Calculated properties

(Nb_MoV_S) pair in suspended monolayer 2H-MoS₂ by r2SCAN+rVV10 (remark: not checked against measurements) -> formation energy when neutral (from bcc Nb, bcc Mo and α-S) 2.38 eV